Simulation summary

According to r2SCAN shifted to the HSE06 gap+SOC, Ba<sub>4</sub>BiPO (space group I4mm, #107) has a refractive index in the long-wavelength limit of 2.88, a high-frequency dielectric constant ε<sub>∞</sub> of 8.27, an index of refraction at 589 nm of 3.39, a static electronic birefringence of 0.085, a Δn at 589 nm of 0.201 and a lowest photon energy with direct absorption coefficient α<sub>dir</sub> ≥ 1 μm⁻¹ of 0.83 eV.

According to r2SCAN shifted to the HSE06 gap, Ba3Y2O6 (space group I4/mmm) has a refractive index in the long-wavelength limit of 1.92, a high-frequency dielectric constant ε<sub>∞</sub> of 3.68, an index of refraction at 589 nm of 1.96, a static electronic birefringence of 0.077, a Δn at 589 nm of 0.087 and an Abbe's number of 34.